First-principles data

| compound | space group | theory | small-sphere absorption in water over the 400–700 nm range [μm²/μm³] | small-sphere absorption in water over the 700–1350 nm range [μm²/μm³] |
|---|---|---|---|---|
| FeNi | C2/m | r²SCAN | 14 | 4.5 |
| Mg<sub>5</sub>Ag<sub>4</sub> | P6<sub>3</sub>/mcm | r²SCAN | 11 | 2.3 |
| Sc<sub>2</sub>AlSi<sub>2</sub> | C2/m | r²SCAN | 13 | 4.9 |
| Ti4Co7Ge6 | Im-3m | r²SCAN | 11 | 2.8 |
| NdRh3Si2 | P6/mmm | r²SCAN | 20 | 3.9 |
| PrCoGe3 | I4mm | r²SCAN | 12 | 3.4 |
| AuGe<sub>2</sub>SiP<sub>4</sub> | Fmm2 | r²SCAN | 8.0 | 4.6 |
| YRhGe<sub>3</sub> | P2/m | r²SCAN | 14 | 7.4 |
| YMg2Ni2 | I4/mmm | r²SCAN | 17 | 4.9 |
| Mg3PtIn | Pmmn | r²SCAN | 17 | 3.9 |
| Ca<sub>4</sub>AgAuN | Cmcm | r²SCAN | 33 | 8.0 |
| Hf<sub>10</sub>NbAlSb<sub>4</sub> | I422 | r²SCAN | 15 | 5.3 |
| La<sub>2</sub>Pd<sub>4</sub>ZnAl<sub>3</sub> | P-4m2 | r²SCAN | 30 | 5.0 |
| CaCuBN | P4/nmm | r²SCAN | 32 | 11 |
| PtSbP | P2<sub>1</sub>/c | r²SCAN | 7.2 | 1.3 |
| YRuIr<sub>2</sub>B | P4/mmm | r²SCAN | 8.3 | 6.5 |
| NiPdNbTe3 | P21/m | r2SCAN+rVV10 | 13 | 4.8 |
| Y<sub>6</sub>Si<sub>2</sub>SbSe<sub>3</sub> | C2/m | r2SCAN+rVV10 | 15 | 5.5 |
| NiCuIn<sub>4</sub> | I4/mcm | r²SCAN | 11 | 3.6 |
| LaPd6Au | P4/mmm | r²SCAN | 14 | 5.9 |
| Sr<sub>2</sub>Pd<sub>4</sub>Ge<sub>3</sub>Si | P-4m2 | r²SCAN | 38 | 3.8 |
| Y<sub>2</sub>ScZn<sub>2</sub> | Immm | r²SCAN | 29 | 7.5 |
| CaFeRuB<sub>2</sub> | I-4m2 | r²SCAN | 14 | 6.7 |
| ytterbium(II) fluoride | P4<sub>2</sub>/mnm | r²SCAN | 9.2 | 2.8 |